formula & case & theory & remark & E_seg at the most stable site vs. the same site type in bulk CuAl2 (negative if bound) [eV] \\
\hline
Ti substituting for Al at the (211) twin boundary in θ-CuAl2 & 1.36 solutes per nm² of boundary & DFT-PBEsol & not checked against measurements; may include another fault beside the boundary & -0.57 \\